At the DFT (r2SCAN) level, the (0 0 1) surface plane of Tl<sub>2</sub>PbBiIn<sub>3</sub>S<sub>8</sub> (C2/m) shows a surface energy of 0.14 J m-2. At the DFT (r2SCAN) level, the (10-11) surface plane of YTc<sub>2</sub> (P6<sub>3</sub>/mmc) shows a surface energy of 1.96 J m-2. According to DFT (r2SCAN), the (1 0 0) surface plane of ordered PtSe<sub>0.25</sub>S<sub>0.75</sub> (I-42m) has a surface energy of 1.10 J m-2. According to DFT (r2SCAN), the (11-20) surface plane of LaCuZnAs<sub>2</sub> (P3m1) has a surface energy of 0.78 J m-2. At the DFT (r2SCAN) level, the (1 0 0) surface plane of ordered Rb<sub>0.5</sub>K<sub>0.5</sub>BiO<sub>3</sub> (P4/mmm) shows a surface energy of 0.71 J m-2. According to r2SCAN+U, the (110) surface of LiFe2Rh2IrO8 (P43212) has a surface energy of 1.46 J m-2. According to DFT (r2SCAN), the (1 1 0) surface plane of Pd<sub>7</sub>Zn<sub>8</sub> (Immm) has a surface energy of 1.30 J m-2. According to DFT (r2SCAN), the (1 1 2) surface plane of Hf<sub>4</sub>NiPt<sub>3</sub> (Pmm2) (no spin) has a surface energy of 1.93 J m-2. According to DFT (r2SCAN), the (1 0 1) surface plane of Ba<sub>3</sub>Ag<sub>4</sub>Ga<sub>4</sub> (Immm) has a surface energy of 0.67 J m-2. At the r2SCAN+rVV10 level, the (0001) surface plane of KPt<sub>2</sub>O<sub>3</sub> (R-3m) shows a surface energy of 0.48 J m-2. According to r2SCAN+rVV10, the (1 0 -1) surface plane of RbTlGa<sub>2</sub>Te<sub>3</sub> (P2/m) has a surface energy of 0.31 J m-2. At the DFT (r2SCAN) level, the (1 3 -1) surface plane of Hf<sub>2</sub>Zr<sub>2</sub>Os<sub>2</sub>PdPtSb<sub>4</sub> (C2) (remark: may be polar) shows a surface energy of 1.81 J m-2. At the r2SCAN+rVV10 level, the (1 0 0) surface plane of FeTlAlH<sub>6</sub> (C2/m) (no spin) shows a surface energy of 0.20 J m-2. At the r2SCAN+rVV10 level, the (111) surface of K2MoO2F4 (Cm) shows a surface energy of 0.31 J m-2. At the r2SCAN+rVV10 level, the (5 0 1) surface plane of ordered In<sub>0.2</sub>Al<sub>0.8</sub>As (C222<sub>1</sub>) shows a surface energy of 0.91 J m-2. According to DFT (r2SCAN), the (1 0 0) surface plane of LiLaMg<sub>2</sub> (Fm-3m) has a surface energy of 0.81 J m-2. According to DFT (PBEsol), the (107) surface of Re2IrAl2 (I4/mmm) has a surface energy of 2.88 J m-2. At the DFT (r2SCAN) level, the (110) surface of TaNiRuB2 (Imm2) (no spin) shows a surface energy of 2.96 J m-2. At the DFT (r2SCAN) level, the (10-17) surface plane of dolomite-type CaSn(BO<sub>3</sub>)<sub>2</sub> shows a surface energy of 1.05 J m-2. At the DFT (PBEsol) level, the (130) surface of ScHf2N3 (Immm) shows a surface energy of 1.67 J m-2. At the r2SCAN+rVV10 level, the (010) surface of OF2 (Imm2) shows a surface energy of 0.08 J m-2. According to r2SCAN+rVV10, the (10-11) surface plane of YRh<sub>3</sub>Bi<sub>2</sub> (P6/mmm) (remark: perhaps lowered by a distortion) has a surface energy of 1.02 J m-2. At the DFT (r2SCAN) level, the (13-41) surface of Rb6BaBi7O21 (R-3) shows a surface energy of 0.90 J m-2. At the DFT (r2SCAN) level, the (0001) surface plane of YSF (P-6m2) shows a surface energy of 0.86 J m-2. At the r2SCAN+rVV10 level, the (1 0 2) surface plane of Ba<sub>6</sub>SrBi<sub>3</sub>F<sub>8</sub> (Pbam) (remark: perhaps lowered by a distortion) shows a surface energy of 0.63 J m-2. At the DFT (r2SCAN) level, the (3 3 1) surface plane of Gd<sub>2</sub>Te<sub>2</sub>O<sub>7</sub> (Fd-3m) (remark: perhaps lowered by a distortion) shows a surface energy of 0.12 J m-2. According to DFT (r2SCAN), the (0 1 0) surface plane of NaAl(CN<sub>2</sub>)<sub>2</sub> (C2/m) has a surface energy of 0.33 J m-2. At the DFT (LDA) level, the (0001) surface of U4WMo (P6/mmm) shows a surface energy of 2.56 J m-2. At the DFT (r2SCAN) level, the (0 0 1) surface plane of Ag<sub>2</sub>AuGe (Pmm2) shows a surface energy of 0.70 J m-2. According to r2SCAN+rVV10, the (1 1 0) surface plane of NaThSb<sub>2</sub> (Pbcm) has a surface energy of 0.70 J m-2. According to r2SCAN+rVV10, the (310) surface of NaAsSe2 (Cc) (remark: may be polar) has a surface energy of 0.31 J m-2. At the DFT (r2SCAN) level, the (0 0 1) surface plane of RbSr<sub>2</sub>BiO<sub>5</sub> (Immm) shows a surface energy of 0.88 J m-2.